Simulation summary

| crystal | space group | system | functional | remark | result |
|---|---|---|---|---|---|
| amorphous In-Ga-Zn-O (In:Ga:Zn = 1:4:1) | - | hydroxyl's H at interstitial H (charge -1; with two electrons trapped on metals) | r²SCAN | such values missed their lab check, which had only other elements; a learned potential made the glass; some sites may ionize in a larger cell; some sites aren't minima in HSE06; most sites include a lasting rearrangement of the glass; most sites are probably less stable than at charge +1 | site-averaged ²H NMR quadrupolar coupling magnitude C_Q (34 sites) 0.237 MHz; unsigned quadrupolar coupling C_Q of the ²H nucleus, lowest value among 34 sites 0.089 MHz; upper end of the range of ²H C_Q magnitudes at 34 sites 0.314 MHz; site-to-site variation in the absolute ²H quadrupole coupling constant C_Q (1σ, 34 sites) 0.054 MHz; average absolute quadrupolar coupling constant C_Q of H-2, 7 sites with its O bonded to 2 Ga 0.221 MHz; absolute ²H quadrupole coupling constant C_Q, averaged over the 7 sites where the attached O is coordinated by 1 In and 1 Ga 0.251 MHz |
| CH2CCH2 adsorbate on delta-Ni2Si(100) indexed with b < a < c, Ni termination, precovered with Cl at 1.9 nm⁻² | - | slab area 1.05 × 10⁻¹⁴ cm² per cell | rev-vdW-DF2 | the layer rearranges into a higher form than its reference, and a lower one may exist | net Bader charge of the adsorbate -0.26 e; ΔΦ (after minus before adsorption) -0.56 eV; top harmonic vibrational frequency of the adsorbed species 3073 1/cm |
| Mg-alloyed BaZrO3 perovskite with 1 Mg on the Ba sublattice per 8 formula units | - | stress-free, space group Amm2, pseudocubic axes a ≤ b ≤ c | PBEsol on r2SCAN+rVV10 geometries | this method missed its lab check | a-axis high-frequency permittivity ε∞ 4.84; ε^∞_bb 4.83; electronic (ion-clamped) permittivity along c 4.83 |
| gas-phase formation of Ta(CH3O)2(NH2)3 and CH3OH from Ta(CH3O)3(NH2)2 and NH3 by protonolysis | - | - | transition-state theory with Eckart tunneling on r2SCAN-D4//ωB97X-D3(BJ) | the same calculation in ωB97M-V missed its lab check on rates | log10 rate constant (cm3 molecule-1 s-1, 100 °C, high-P limit) -18.8; log10 rate constant (cm3 molecule-1 s-1, 200 °C, high-P limit) -17.6; log10 rate constant (cm3 molecule-1 s-1, 300 °C, high-P limit) -16.8; log10 rate constant (cm3 molecule-1 s-1, 400 °C, high-P limit) -16.2 |
| carbon vacancy close to the interface between a SiO2 overlayer and 4H-SiC(1-100) | - | 4-fold Si-coordinated site in 4H-SiC, 1.2 Å away from interface 2 | HSE06 | one site in one model; a metastable level; this method missed its lab check | E_vert(0 → -1) − EV in 4H-SiC 3.53 eV; reorganisation energy released in charge state -1 after vertical charge transition from 0 0.58 eV; E_vert(-1 → 0) − EV in 4H-SiC 2.17 eV; reorganisation energy released in charge state 0 after vertical charge transition from -1 0.78 eV; ΔQ between the relaxed geometries of charge states 0 and -1 2.6 amu^½ Å |
| amorphous HfO2 with 6.7 F per nm² | - | surface Hf atom (bonded to 3 O and 3 F, and to Cl of the adsorbate; 2.7 Å below the adsorbate-free surface's top heavy atom) beside intact adsorbed TaCl5, coverage 0.84 per nm² | HSE06 ΔSCF on r2SCAN+rVV10 geometries | its lab check passed, but had no case like this; one small patch, and a learned potential made the glass; the surface is metastable, as it has a lower form; its calibration, in a metal, may not carry over; less sure for a transition metal in a compound | binding energy Eb of the hafnium 4f7/2 level with respect to the vacuum level of the surface without adsorbates (calibrated to one measured line) 22.66 eV |
| magnesium replacing one molybdenum atom 0.1 Å below the tetragonal MoSi2(110) surface terminated by molybdenum and silicon | - | - | BEEF-vdW on rescaled rev-vdW-DF2 geometries | the same calculation in rev-vdW-DF2 missed its lab check on pure metals | substitution energy of Mg for Mo relative to bulk Mg and bulk Mo 0.77 eV; segregation energy relative to the equivalent site 4.6 Å below the surface (negative if this site is favored) -2.51 eV |
| a single Mn adatom at an A step (with a square microfacet) of Re(0001) | - | - | RPBE | the same calculation in r2SCAN+rVV10 missed its lab check on barriers; functionals disagree on its spin | upper-terrace surface diffusion activation energy, hop mechanism 0.033 eV; Ea for hopping along the step foot 0.457 eV; Ea for step descent by hopping (initial state at the upper step edge) 0.306 eV; ESB for a descending hop (descent transition state relative to terrace transition state) 0.360 eV; step-down diffusion barrier via atomic exchange, relative to the upper-edge site 0.747 eV; ES barrier for descent by exchange, E_saddle(step) − E_saddle(terrace) 0.801 eV |
| MoN | Pnma, No. 62 | Pd-for-N substitution | RPBE on r2SCAN geometries | not checked against measurements; the perfect host can distort, which makes this less sure | dissolution energy of Pd with bulk Pd and N2 as reference states 5.11 eV |
| isolated slab with 6 metal-atom layers built from bulk ferroelectric Pca21 Hf0.5Zr0.5O2 in the (111) orientation | - | polar axis c, Hf and Zr in alternate planes, with 1 × (OH⁻ added on the positive face and H⁺ added on the negative face), doped with 1 Si for Hf per 45 Å² cell, dopants in the outermost cation layer at the polarization's positive face | one-shot HSE06 on r2SCAN+rVV10 orbitals and geometries | not checked against measurements | ΔE_sol (reactant α-cristobalite, product m-HfO2) 0.873 eV per Si |
| excess oxygen atom in a-Ru80P20 | - | model-averaged, half filling of the ground-state site, ideal triplet O2 gas | r²SCAN | not checked against measurements; a most stable site has a host atom moved to another place, and a lower one may have been missed; a learned potential made the glass | common logarithm of the gas pressure p (bar) at 25 °C -13.8; common logarithm of the gas pressure p (bar) at 100 °C -9.0; common logarithm of the gas pressure p (bar) at 400 °C -0.7 |
| wurtzite CdSe (P63mc) with I on 6.25% of the Se sites (1.1×10²¹ cm⁻³) | - | periodic array of neutral dopants, at the undoped r2SCAN+rVV10 lattice, no spin-orbit coupling | LAK on r2SCAN geometries | not checked against measurements | number of conduction electrons per impurity atom 1 |
| clean (0001) surface of cobalt | - | band of the skeletal bend at C bonded to two C, Co and N (mixed with the skeletal bend at CH bonded to two C and Co; the 2nd highest in wavenumber of 3 such; one mode per cell) at the reacting site after the step aniline → NHPh* + H* (aniline dissociates at a bond to H), computational cell 0.8 nm² in area | GGA-PBEsol | such values missed their lab check in r2SCAN+rVV10; the product may have lower forms | harmonic vibrational frequency 482 1/cm |
| m-ZrO2 | - | Sb-for-Zr substitution, total spin moment of 1 μB in the 0 charge state and 0 μB in the -1 charge state | HISS | one charge is never the lowest (negative U) | mass-weighted atomic displacement between the relaxed 0 and -1 charge states 2.41 amu^½ Å; largest atom displacement on changing charge state, 0/-1 0.21 Å |
| the reaction AlClF2* → AlF2* + Cl* on Al-terminated D023-ZrAl3(110) | - | - | rev-vdW-DF2 | this method puts whole depositions too far uphill | ΔrE for separately adsorbed species 0.16 eV |
| amorphous In-Ga-Zn oxide (In:Ga:Zn = 3:2:1) | - | In atom (bonded to 6 O; 3.25 Å from the defect) at interstitial H (charge -1; as a hydroxyl; nearest metals Ga at 2.3 Å, Ga at 2.5 Å, In at 2.6 Å, In at 3.1 Å and In at 3.2 Å) | r²SCAN | not checked against measurements; a learned potential made the glass; metals trap two of the electrons, and in HSE06 such forms are almost never as stable as charge +1; includes a lasting rearrangement of the glass; without the cell's charged background, about 0.2 eV higher per unit of positive charge; with the core hole its sign may differ | In 1s binding energy shift in the initial-state approximation, relative to the In mean in the pristine film 0.08 eV; change in the atom's initial-state In 1s binding energy on introducing the defect -0.02 eV |